Task: estimate the r²SCAN result for a Zn atom (bonded to 4 O at 1.95 to 2.01 Å) in amorphous In-Zn oxide (In:Zn = 1:3) (defect-free, quenched sample 1) (remark: such values missed their lab check; a learned potential made the glass).
Answer: C_Q(⁶⁷Zn) 9.7 MHz and ηQ 0.88

Task: estimate the LAK on r2SCAN geometries result for a Ga atom (neighbours O at 1.83, 1.84 and 1.96 Å; nearest metal Zn at 3.01 Å; 1.69 Å from the defect) with the most spin in its sphere at an O vacancy (charge +1; the missing O was bonded to 1 Ga and 2 Zn; nearest metals Ga at 1.7 Å, Zn at 2.0 Å, Zn at 2.1 Å, Zn at 2.9 Å and Zn at 3.8 Å) in amorphous Ga-Zn oxide (Ga:Zn = 1:1) (remark: not checked against measurements; a learned potential made the glass; the isotropic part lacks core polarization; this form is never the stable one in HSE06).
Answer: a_iso for ⁶⁹Ga 2314 MHz, smallest-magnitude ⁶⁹Ga A-tensor principal value 2237 MHz, principal ⁶⁹Ga HFCC (middle in magnitude) 2238 MHz and principal ⁶⁹Ga hyperfine coupling constant of largest magnitude 2466 MHz

Q: What does r2SCAN on HSE06 geometries give for a silver-on-zinc substitution in zinc monoxide (charge 0, spin 1/2, about C3v symmetry, nucleus: Ag with 4 O at 2.08 to 2.21 Å, part of the defect and with the most spin) (remark: transition-metal guests' couplings missed their lab check; the orbital term is left out, and may be large)?
A: The isotropic hyperfine coupling constant of ¹⁰⁷Ag is 77.0 MHz and the (A∥ − A_iso)/2 for ¹⁰⁷Ag is -27.0 MHz.

Task: estimate the a collision-limit estimate on ωB97M(2)//PBE0-D3(BJ) result for the gas-phase reaction ClF3 → ClF2 + F (remark: not checked against measurements).
Answer: maximum possible log10 k∞ at 200 °C, k∞ in s⁻¹ -3.5, maximum possible log10 k∞ at 300 °C, k∞ in s⁻¹ 0.1 and maximum possible log10 k∞ at 400 °C, k∞ in s⁻¹ 2.6

Task: estimate the HSE06-D3(BJ) on r2SCAN+rVV10 geometries result for a MoS2/WS2/MoS2 trilayer with AbA BcB CaC stacking (bottom to top) (sites lettered from the bottom, anions in capitals, strained to a common lattice) (remark: not checked against measurements).
Answer: ΔV (top vacuum − bottom vacuum) -99.0 mV and 2D polarization Pz (+z upward, normal to the layers) -0.877 pC/m

Task: estimate the transition-state theory on HSE06-D3(BJ)//r2SCAN+rVV10 result for the reaction O-H* + HfCl4 → O-HfCl3* + HCl at a full inhibitor layer of HCOOH (bound by HCOOH + OH* → CHO2* + H2O; 6.7 per nm²), less one molecule per cell, on amorphous HfO2 with 6.7×10¹⁴ OH/cm² (1.19 nm² cell, gas at 10 Pa) (remark: not checked against measurements; from a constrained structure, not a true saddle; one patch of a glass that a learned potential made; other bonds change too; with estimated vibrations).
Answer: lg(r_net / s⁻¹) per site, competing pathways excluded, T = 150 °C -15.9, lg(r_net / s⁻¹) per site, competing pathways excluded, T = 250 °C -11.3 and lg(r_net / s⁻¹) per site, competing pathways excluded, T = 350 °C -9.6

Task: estimate the DD-PBE0 on HSE06 geometries result for an antimony-on-gallium substitution in indium gallium zinc oxide in P2/m (Ga and Zn ordered in rows, charge +1, spin 1/2, about Cs symmetry, nucleus: Zn with 4 O at 1.95 to 2.03 Å, 3.25 Å from the atom with the most spin, mean of 2 alike) (remark: this charge is never the stable one; the isotropic part lacks core polarization).
Answer: a_iso(⁶⁷Zn) 5.96 MHz and axial hyperfine parameter b(⁶⁷Zn) (where A∥ = a + 2b) 0.21 MHz

Q: What does HSE06 (partly with r2SCAN force constants) + T-matrix give for a zirconium-on-gallium substitution in β-gallium sesquioxide (octahedral Ga site, charge +1) (remark: not checked against measurements; the defect's scattering is probably a little low; a weak resonance can come from the cell's size)?
A: The ν_res for phonon scattering is 3.0 THz.

Q: What does RPBE//rev-vdW-DF2 give for the fragmentation of surface-bound Mo(HCl)(NH2)Cl2 into surface-bound Mo(NH2)Cl2 and HCl on the (001) face of beta-Mo2N terminated by molybdenum and nitrogen (remark: the barrier may be far too high, as the path may not begin at the reactant's lowest pose; further bonds break past the saddle)?
A: The Ea from the adsorbed reactant is 0.58 eV.

Q: What does r2SCAN-D4//ωB97X-D3(BJ) give for gaseous NI2 (name: nitrogen diiodide) (remark: not checked against measurements; a ground state's spin is unsure)?
A: The adiabatic ionization energy is 8.80 eV.

Task: estimate the r²SCAN result for the Σ37 (750)[001] symmetric tilt grain boundary in bcc Ta (remark: not checked against measurements).
Answer: work of separation W_sep to relaxed, clean crystal surfaces 4.23 J/m^2 and perfect-crystal cleavage energy for the planes of the boundary 5.35 J/m^2

Q: What does PBEsol on HSE06 geometries give for P on Si's site next to a vacancy of N in beta-Si3N4 in P63/m (charge -1, spin 1/2, on the N site with 3 Si at a mean 1.74 Å, about C1 symmetry, nucleus: Si with 3 N at 1.78 to 1.83 Å, 2.82 Å from the atom with the most spin) (remark: this charge is never the stable one; the isotropic part lacks core polarization)?
A: The ²⁹Si isotropic hf coupling (Axx + Ayy + Azz)/3 is -375 MHz and the anisotropic part b of the silicon-29 hyperfine interaction (where A∥ = a + 2b) is -18.0 MHz.

Q: What does r2SCAN+rVV10 give for one H2 molecule in non-crystalline SiO2 with 1 mol of OH per 6 mol of Si (simulation cell Si36O75H6) (at one cell's bottleneck, in a ring of 10 Si and 10 O atoms, centred 1.65 Å from the nearest atom of the undisturbed glass, closest contact H to H 2.01 Å) (remark: the glass is a bond-switching model)?
A: The site-to-site jump distance across the barrier is 5.0 Å, the Δr_max of the glass atoms (initial to final state of the jump) is 0.6 Å, the energy barrier for that single jump from its higher-energy side at coarser settings is 0.06 eV and the Em of that single hop from its lower-energy site (coarser settings) is 0.55 eV.

Q: What does ωB97X-D3(BJ) give for the product complex of the gas-phase ligand exchange BCl3 + AlH3 → BHCl2 + AlH2Cl (singlet)?
A: The scissile B–Cl bond distance is 3.86 Å, the MBO of the B–Cl bond that breaks in the reaction is 0.00, the scissile Al–H bond distance is 3.28 Å, the MBO of the Al–H bond that breaks in the reaction is 0.00, the B-H internuclear distance for the bond formed in going from reactants to products is 1.19 Å and the B–H Mayer BO (bond made in the reaction) is 0.99.

Task: estimate the rev-vdW-DF2 result for Te-site Mo in free-standing 2H-MoTe2 single layer (remark: such values missed their lab check).
Answer: E(2+/+) - E_VBM -0.43 eV, E_CBM - E(2+/+) 1.54 eV, absolute (+2/+1) transition level (vacuum level = 0) -5.51 eV, E(+/0) - E_VBM 0.05 eV, E_CBM - E(+/0) 1.06 eV and absolute (+1/0) transition level (vacuum level = 0) -5.03 eV

Task: estimate the PBE0-D3(BJ)/SMD//B3LYP-D4 result for Ge-O bond breaking by H2O2(aq), without O-O scission, in GeO2 modeled as a Ge(OH)3-OGe(OH)3 cluster (3 further explicit waters, etchant at 1 mol/L, associative path) (remark: this method missed its lab check).
Answer: ΔG(separated reactants → reactant complex) at 25 °C 6.2 kJ/mol, G(first intermediate, adduct) − G(separated reactants) at 25 °C 43.8 kJ/mol, relative Gibbs energy of the adduct INT2 (25 °C, separated reactants as zero) 42.6 kJ/mol, ΔG‡ for Ge-O bond cleavage via TS3 measured from the separated reactants at 25 °C 47.7 kJ/mol and relative Gibbs energy of the post-reaction complex (25 °C, separated reactants as zero) 28.7 kJ/mol

Task: estimate the LAK + Boltzmann transport with a constant mean free path result for Zr3NiO in Cmcm (r2SCAN structure, axes a < c < b) (remark: the same calculation in r2SCAN missed its lab check).
Answer: apparent Hall density at T = 295 K based on the magnitude of the average RH 4.43 ×10²² cm⁻³ and carrier Hall mobility normalised to a mean free path of 1 nm at 295 K 0.880 cm2/V·s

Q: What does PBEsol + Boltzmann transport give for Al-terminated θ-CuAl2(110) with 4.3 Cl atoms per nm², deposited at random and annealed (mean of 2 samples, cut with its top layer 1.35 Å above the next (Al) layer, termination variant 1, 163 Å² surface cell) (remark: the same calculation in r2SCAN missed its lab check on pure metals)?
A: The diffuse scattering fraction 1 - p (0 for specular scattering) is 0.697, the dρ/d(1/t) per surface in the thick-film limit, averaged over transport directions is 8.71 μΩ cm nm, the surface-scattering contribution to the resistivity–thickness product per surface, thick-film limit, current along [001] is 8.49 μΩ cm nm and the surface-scattering contribution to the resistivity–thickness product per surface, thick-film limit, current along [1-10] is 8.91 μΩ cm nm.

Task: estimate the r2SCAN+rVV10 result for RuCpEt(CO)2 adsorbed on bare Mo(110) (coverage 0.89 per nm², intact) (remark: this method missed its lab check).
Answer: Ead (negative values indicate attraction to the surface) -4.31 eV

Q: What does r2SCAN with HSE06 band edges give for the platinum interstitial in gallium monoarsenide (in the growth that favours it most, with chemical potentials relative to the elements of -0.94 eV for Pt) (remark: a lower state may be missing; the defect may not keep this charge in a larger cell; not checked against measurements)?
A: The formation energy in the +3 charge state with the Fermi level at the valence band maximum is 3.42 eV.

Q: What does ωB97M-V//ωB97X-D3(BJ) give for the gas-phase dissociative electron attachment e⁻ + Hf(tBu)(OMe)3 → Hf(tBu)(OMe)2⁻ + OCH3 (remark: not checked against measurements)?
A: The Eth (thermochemical, 0 K) is 5.02 eV.

Task: estimate the LAK on r2SCAN geometries result for a Ga atom (bonded to 5 O; 3.96 Å from the defect) at an O vacancy holding two H (charge +2; as one H on metal and a hydroxyl; the missing O was bonded to 3 In; nearest metals In at 1.8 Å, In at 2.5 Å, In at 2.7 Å, Zn at 3.3 Å and In at 3.5 Å) in amorphous multicomponent oxide with In, Ga and Zn cations in a mole ratio of 3:1:1 (remark: such values missed their lab check; a learned potential made the glass).
Answer: ⁷¹Ga quadrupolar coupling constant C_Q 12.6 MHz

Task: estimate the transition-state theory on rev-vdW-DF2//r2SCAN+rVV10 result for the reaction O-H* + HfCl4 → O-HfCl3* + HCl at a full inhibitor layer of (dimethylamino)trimethylsilane (bound by SiMe3(NMe2) + H* → SiC3H9* + C2H7N; 3.9 per nm²) on amorphous Ta2O5 with 4.7 OH per nm² (1.27 nm² cell, gas at 10 Pa) (remark: not checked against measurements; a higher saddle may lie on the way; an unconfirmed saddle; one patch of a glass that a learned potential made; the slab has a lower form; with estimated vibrations).
Answer: log10(k/s⁻¹) from the adsorbed state at 250 °C -16.9

Q: What does HSE06 give for interstitial Mo in zinc-blende InAs in F-43m?
A: The shortest Mo–As bond length, q = +3 is 2.53 Å and the shortest Mo–As bond length, q = +2 is 2.59 Å.

Q: What does r²SCAN give for B_i at the t-WSi2(110)/3C-SiC(111) CSL interface (Si-terminated SiC) (one solute atom per 0.71 nm², matched at 4:9 surface cells, rotated by 0.2°, SiC strained by -1.7% and -2.5%) (remark: not checked against measurements; an idealized interface, with no sites tried inside the SiC; includes a transfer of charge that parted faces wouldn't have)?
A: The free-surface segregation energy from an interstitial site in bulk WSi2 (negative if bound), solute on the SiC fracture surface is -3.86 eV.

Task: estimate the r2SCAN ΔSCF on r2SCAN+rVV10 geometries result for a surface Al atom (bonded to 6 Ru and 2 Al, and to N and Ta of the adsorbate; 0.2 Å above the adsorbate-free surface's top heavy atom) beside reacted Ta(NMe2)5 (split into C8H24N4Ta (on Al and Ru), C2H5N (on Al and Ru) and H (on Ru)) on bare RuAl(110) (coverage 1.00 per nm²) (remark: its lab check passed, but had no case like this; other products may be lower).
Answer: XPS chemical shift of Al 2p3/2 from the substrate component 0.93 eV, Al 2p3/2 XPS shift due to initial-state effects, measured from the substrate's own peak 0.92 eV and final-state term of ΔEB(Al 2p3/2) relative to the substrate peak 0.01 eV

Task: estimate the ωB97M-V//ωB97X-D3(BJ) result for the gas-phase ion-pair formation e⁻ + Ir(hfac)(C2H4)2 → Ir(C2H4)2⁺ + hfac⁻ + e⁻ (hfac: hexafluoroacetylacetonato) (remark: not checked against measurements; a ground state's spin is unsure).
Answer: Eth (thermochemical, 0 K) 7.59 eV

Task: estimate the RPBE on rescaled r2SCAN geometries result for an extra F atom in amorphous Mo2C (in one cell, at the most stable site, with nearby atoms Mo 2.15, Mo 2.16, Mo 2.37 Å away, without zero-point energy) (remark: not checked against measurements; a site's energy may be too low, if the glass itself settled; a most stable site has a host atom moved to another place, and a lower one may have been missed; a learned potential made the glass).
Answer: energy of solution per solute atom at the most favorable site with respect to gas-phase F2 -1.60 eV

Q: What does r2SCAN+rVV10 + harmonic transition-state theory on rescaled r2SCAN geometries and vibrations give for oxygen interstitial migration in palladium in Fm-3m (remark: the same calculation in r2SCAN missed its lab check on diffusivities; run without spin, though r2SCAN would give the crystal moments)?
A: The log10 of the diffusion coefficient in m²/s at 100 °C is -16.7, the log10 of the diffusion coefficient in m²/s at 400 °C is -12.1, the log10 of the diffusion coefficient in m²/s at 800 °C is -9.9, the Arrhenius activation energy Ea of diffusion at 400 °C is 0.77 eV and the log10 D0 (D0 in m²/s, T = 400 °C) is -6.3.

Task: estimate the r2SCAN+rVV10 result for Hf (single atom) / free-standing pristine hexagonal SiO2 bilayer (where it lands) (remark: this method missed its lab check).
Answer: out-of-plane distance from the centre plane of the sheet 2.71 Å

Task: estimate the GGA-PBEsol result for interstitial H in zinc-blende InP in F-43m (charge +1) (remark: rough, as an atom is too loosely held to be harmonic).
Answer: k_stretch(H–P) for the nearest P 17.0 eV/Å², k_stretch(H–In) for the nearest In 0.8 eV/Å² and H–In stretching force constant for the 2nd to 4th nearest In atoms 0.1 eV/Å²

Q: What does ωB97M-V//ωB97X-D3(BJ) give for the gas-phase dissociative ionization e⁻ + TaCl4(OiPr) → TaCl4⁺ + OiPr + 2 e⁻ (remark: not checked against measurements)?
A: The Eth (thermochemical, 0 K) is 11.38 eV.